NiCoNbSi2 [F222] was studied in RPA@r2SCAN (remark: doubtful: it includes the strain energy of another functional's geometry), where its excess enthalpy over a mechanical mixture of I4/mmm NbNi2Si2 and I4/mmm NbCo2Si2 equals 14.36 meV per atom.